First-principles data

Compound  Case  Method  Remark  Thermodynamic threshold (T = 0 K) [eV]
gas-phase dissociative ionization e⁻ + Ru(dmbd)(CO) → Ru(CO) + dmbd⁺ + 2 e⁻  dmbd: 2,3-dimethylbutadiene  B2GP-PLYP-D3(BJ)//ωB97X-D3(BJ)  not checked against measurements  11.41
gas-phase negative ion formation via e⁻ + RuH$_2$(CO)$_3$ → RuH(CO)$_3$ + H⁻  -  CCSD(T)//ωB97X-D3(BJ)  not checked against measurements  2.29
dipolar dissociation (DD) channel e⁻ + CF$_3$CN → F⁻ + [CF$_2$CN]⁺ + e⁻ (gas phase)  parent molecule: trifluoroacetonitrile  r2SCAN-D4//ωB97X-D3(BJ)  not checked against measurements  11.08
gas-phase electron-impact dissociative ionization CF$_3$CHO + e⁻ → F⁺ + CF$_2$CHO + 2e⁻  parent molecule: trifluoroacetaldehyde  r2SCAN-D4//ωB97X-D3(BJ)  -  22.11
gas-phase negative ion formation via e⁻ + GeOF → GeO + F⁻  -  PBE0-D3(BJ)//ωB97X-D3(BJ)  not checked against measurements  -0.53
dissociative electron capture by gaseous GeOF to give GeO⁻ and atomic fluorine  -  ωB97M-V//ωB97X-D3(BJ)  not checked against measurements  2.38
dipolar dissociation (DD) channel e⁻ + SiFCl$_2$Br → Cl⁻ + [SiFClBr]⁺ + e⁻ (gas phase)  -  B2GP-PLYP-D3(BJ)//ωB97X-D3(BJ)  not checked against measurements  9.15
e + ReO$_3$Br → Br + ReO$_3$+ + 2e (dissociative ionization, gas phase)  -  PBE0-D3(BJ)//ωB97X-D3(BJ)  not checked against measurements  14.24